DFT results

When the point defect F_O in anatase titanium(IV) oxide in I4_1/amd (in its lowest form at each charge) is calculated with HSE (remark: an unsure charge correction; not checked against measurements), the change in charged-state formation energy at EF = VBM, q = +1, hydrostatic ΔV/V = +1.5% is -42 meV, the change in defect formation energy at +2% biaxial strain in the (001) plane for charge state +1, with the Fermi level at the VBM is -57 meV and the E_form(ε = +1%) − E_form(ε = 0), uniaxial σ ∥ [100], q = +1, EF = EV, lowest-energy orientation is -13 meV.

We ran r²SCAN+rVV10 on one Ga atom on free-standing monolayer 1H-MoSe2 with one Se vacancy in the upper face (at the transition state for passing through) and found that its out-of-plane position relative to the sheet centre plane is -0.44 angstrom, its net Bader charge of Ga is 0.24 e, its atomic moment of gallium by Hirshfeld analysis is 0.01 μ_B, its net magnetic moment (spin) is 1 μ_B, its shortest Ga–Se distance d_min is 2.28 angstrom and its shortest Ga–Mo distance d_min is 2.30 angstrom.

When a suspended (111)-oriented film, 0.22 nm in thickness, of elemental rhodium (Rh) in Fm-3m (1 atomic layer, 300 K, current along [1-21]) is calculated with RPBE on rescaled r²SCAN geometries (remark: not checked against measurements), the Sharvin conductance per unit width is 9.19 G₀/nm, the area-specific ballistic conductance G_bal/A is 3.20 ×10¹⁵ S/m², the per-area ballistic conductance ratio (G/A)/(G/A)_bulk is 1.42, the σ/σ_bulk in the constant relaxation time approximation with τ = τ_bulk is 1.50 and the majority-spin ballistic conductance fraction G_maj/(G_maj + G_min) is 31 %.

When the Br-transfer step from adsorbed MoBr3 to the Mo(111) surface, MoBr3* → MoBr2* + Br* is calculated with optB88-vdW//rev-vdW-DF2 (remark: the same calculation in rev-vdW-DF2 missed its lab check; the saddle is mainly another motion than the bond's breaking), the ETS − EIS, with the adsorbed reactant as initial state is 0.08 eV.

We ran LAK + Boltzmann transport with a constant mean free path on Hf5Si3 in P6_3/mcm (r2SCAN structure) (remark: the same calculation in r2SCAN missed its lab check; the mean Hall coefficient's sign depends on the scattering that is assumed) and found that its ordinary RH at 295 K (H ∥ a, low-field limit, negative if electron-like) is -1.62 ×10⁻¹⁰ m³/C, its 295 K low-field ordinary Hall coefficient (B along c, electrons negative, holes positive) is -1.37 ×10⁻¹⁰ m³/C and its 295 K ordinary Hall coeff. (low field, avg. over directions, − for electrons, + for holes) is -1.54 ×10⁻¹⁰ m³/C.

When the gas-phase reaction GaCpMe2 → GaCpMe + Me is calculated with r²SCAN-D4//PBE0-D3(BJ) (remark: not checked against measurements), the bond strength as the dissociation enthalpy at T = 298 K is 285.5 kJ/mol.

When a C atom (bonded to H and 2 C, and to Ni of the surface; one of 2 alike) of intact adsorbed thiophene on clean NiAl(110) surface (coverage 1.08 per nm²) is calculated with PBEsol ΔSCF on r²SCAN+rVV10 geometries (remark: not checked against measurements), the core-level C 1s binding-energy shift (relative to C bonded to H and 2 C in gaseous thiophene, after adding the adsorbate-free surface's work function) is -1.18 eV.

We ran LAK on LuAu4 in I4/m (r2SCAN structure) and found that its ⟨vF⟩ is 9.33 ×10⁵ m/s.

When the reaction Ru(chd)(CO)3 → Ru(chd)(CO)2* + CO* (Ru(chd)(CO)3 = tricarbonyl(1,3-cyclohexadiene)ruthenium) at a full inhibitor layer of acetylacetone (enol) (bound by Hacac → C5H7O2* + ½ H2; 2.5 per nm²) on bare ruthenium(0001) (1.57 nm² cell, gas at 10 Pa) is calculated with transition-state theory on r²SCAN+rVV10 (remark: not checked against measurements; from a constrained structure, not a true saddle; the inhibitors move aside, over an unknown barrier; the top may be a constrained point on the way into the layer; with estimated vibrations), the Arrhenius Ea of the reaction from the adsorbed state at 250 °C is 1.45 eV, the log10 of the forward prefactor in s⁻¹ at 250 °C, with the adsorbed state as the initial state is 12.1, the lg(k/s⁻¹) for the reaction starting from the adsorbed state, 250 °C is -1.9, the log10(k_rev/s⁻¹) at 250 °C is -9.9 and the lg of the reactive collision probability at the surface at 250 °C is -13.4.

When the reaction Si-C + NH3 → Si-NH2 + H-C of one molecule with one Si-C bond in OSG (SiCOH) with a Si-CH2-Si to Si-O-Si ratio of 1:3 (Si32C16O48H32 cell) (mean over 3 typical bonds) is calculated with r²SCAN on r²SCAN+rVV10 geometries (remark: barely checked against measurements; the glass is a bond-switching model; probably about 0.2 eV too low, to judge by coupled cluster on molecules), the transition state energy ETS (referenced to the free gas and pristine glass) is 2.45 eV and the reaction barrier measured from the molecule's most stable state beside the bond is 2.66 eV.

When a 3-atom Ta cluster on bare wurtzite ZnO(10-10) (lowest form found, including any reaction with the surface) is calculated with r²SCAN+rVV10 (remark: this method missed its lab check; may include a change of the surface itself; it reacts with the surface, and a lower structure may well be missing), the energy gain per atom on clustering of isolated adatoms (positive if clustering is favourable) is 0.85 eV, the formation energy per atom relative to the bulk metal is -0.26 eV and the per-atom atomisation energy of the adsorbed cluster into gas-phase atoms, leaving the clean slab is 8.57 eV.

When an adlayer of tmeda on Al/Co-terminated CoAl(110) (0.91 nm² cell, tmeda: tetramethylethylenediamine) is calculated with RPBE//rev-vdW-DF2 (remark: not checked against measurements), the average E_ads at 1.1 adsorbates/nm², negative for exothermic adsorption is 0.27 eV and the average E_ads at 2.2 adsorbates/nm², negative for exothermic adsorption is 0.54 eV.

We ran GGA-PBEsol on Cr on Ta's site in theta-TaN in P-6m2 (remark: not checked against measurements) and found that its change in defect formation energy at -1.5% volumetric strain under hydrostatic deformation is -167 meV, its change in defect formation energy at +1.5% volumetric strain under hydrostatic deformation is 156 meV, its ΔEf at -2% biaxial strain in the (001) plane is -301 meV, its ΔEf at +2% biaxial strain in the (001) plane is 220 meV, its change in defect formation energy at -1% strain under uniaxial stress along [100] is -46 meV and its change in defect formation energy at +1% strain under uniaxial stress along [100] is 46 meV.

We ran B3LYP-D4/C-PCM on the third transition state in the aqueous cleavage of the Si-O bond of SiF3-OSi(CH3)3 (a cluster model of a silylated oxide or low-k film) by acid hydrolysis with H3O⁺ (3 further explicit waters, etchant at 1 mol/L, associative path; at this point: H transfer) and found that its Si–O(leaving group) distance is 1.700 angstrom and its magnitude of the unstable-mode frequency is 393 1/cm.

When gaseous Ga(CF3) (name: (trifluoromethyl)gallium) is calculated with r²SCAN-D4//ωB97X-D3(BJ) (remark: not checked against measurements), the first adiabatic ionization energy is 8.36 eV, the electron affinity (vertical) is 0.69 eV, the EA_ad is 0.78 eV and the vertical detachment energy (VDE) of the anion is 0.83 eV.

We ran r²SCAN-D4//ωB97X-D3(BJ) on the gas-phase ion-pair formation e⁻ + i-C3F7I → CF3CFI⁻ + CF3⁺ + e⁻ (parent molecule: heptafluoro-2-iodopropane) (remark: not checked against measurements) and found that its reaction threshold energy from thermochemistry at 0 K is 10.41 eV.

When an O atom (bonded to 1 In and 2 Ga at 1.87 to 2.19 Å) in indium gallium oxide (amorphous, 3 In per 1 Ga) (defect-free, quenched sample 3) is calculated with LAK on r²SCAN geometries (remark: such values missed their lab check; a learned potential made the glass), the ¹⁷O quadrupolar coupling constant C_Q is -3.76 MHz.

When the gas-phase dissociative electron attachment e⁻ + GaMe2(OCH2CF3) → GaMe(OCH2CF3)⁻ + CH3 is calculated with PBE0-D3(BJ)//ωB97X-D3(BJ) (remark: not checked against measurements), the reaction threshold energy from thermochemistry at 0 K is 1.37 eV.

We ran HSE06 (partly with r²SCAN force constants) + T-matrix and Boltzmann transport on the point defect P_Al in wurtzite aluminium nitride (charge -2, P relaxed off the site, no free-carrier scattering, averaged over directions) (remark: the same calculation in r2SCAN missed its lab check on dopants that give free carriers; the defect's scattering is probably a little low) and found that its kL (300 K, defect conc. 1e17 cm⁻³) is 338 W/m-K, its phonon thermal conductivity at 300 K and a defect density of 1 × 10¹⁸ cm⁻³ is 322 W/m-K, its lattice thermal conductivity at 300 K for a defect concentration of 1 × 10¹⁹ cm⁻³ is 239 W/m-K and its phononic thermal conductivity at 300 K with 1 × 10²⁰ defects per cubic centimeter is 97.1 W/m-K.

When an O atom (bonded to 2 In and 1 Ga at 1.93 to 2.27 Å) in amorphous indium gallium zinc oxide with an atomic ratio of In:Ga:Zn = 1:4:1 (defect-free, quenched sample 2) is calculated with r²SCAN with semicore states (remark: such values missed their lab check; a learned potential made the glass), the ¹⁷O quadrupolar coupling constant C_Q is 4.71 MHz.

We ran r²SCAN on Cl substituting for Co at the coincidence interface of Si-terminated CoSi2(111) with β-Si3N4(0001) (one solute atom per 0.49 nm², matched at 4:1 surface cells, rotated by 0°, Si3N4 strained by -1.2% and -1.2%) (remark: not checked against measurements; an idealized interface, with no sites tried inside the Si3N4; may not be fully relaxed; the fracture surfaces are metastable) and found that its ΔEFS of a substitutional solute, bulk CoSi2 site to CoSi2 fracture surface (negative if bound) is -3.80 eV.

We ran r²SCAN on a Zn atom (with a share of the trapped electrons; neighbours O at 1.98, 2.01 and 2.08 Å; nearest metal Ga at 2.50 Å; 1.42 Å from the defect) at an O vacancy holding one H (charge -1; as H on metal; the missing O was bonded to 2 Ga and 1 Zn; nearest metals Zn at 1.4 Å, Ga at 1.4 Å, Ga at 2.0 Å, Zn at 3.4 Å and Zn at 3.7 Å) in InGaZnO4 quenched into the amorphous state at 3 K ps⁻¹ (remark: not checked against measurements; a learned potential made the glass; it may ionize in a larger cell; metals trap two of the electrons, and in HSE06 such forms are almost never as stable as charge +1; without the cell's charged background, about 0.2 eV higher per unit of positive charge; with the core hole its sign may differ) and found that its initial-state Zn 1s core-level binding energy shift relative to the Zn average in the defect-free film is 0.23 eV and its Zn 1s binding energy shift in the initial-state approximation, relative to the same atom without the defect is 0.65 eV.

We ran r²SCAN-D4//ωB97X-D3(BJ) on the gas-phase dissociative electron attachment e⁻ + YCl → Y + Cl⁻ (remark: not checked against measurements; an atom's spin-orbit lowering may be too small) and found that its reaction threshold energy from thermochemistry at 0 K is 1.41 eV.

We ran r²SCAN on TiSi2 in Fddd (C54 structure, axes b < a < c, in uniaxial strain normal to (100), lateral lattice held) and found that its volume change at 12% tensile strain is 12.0 % and its volume change at 15% tensile strain is 15.0 %.